- monoclinic HfO2(001) between Ti3AlC(001) electrodes, Al atom (bonded to 8 Ti at 2.69 to 2.86 Å and 1 Hf at 3.00 Å; in the electrode's outer plane) in a stack: LAK ΔSCF on r2SCAN geometries (remark: atoms' shifts narrowly missed their lab check; one small model of the interface; the stack's own moments are left out) E<sub>B</sub>(Al 2p) relative to E<sub>F</sub>, calibrated to one measured peak 71.55 eV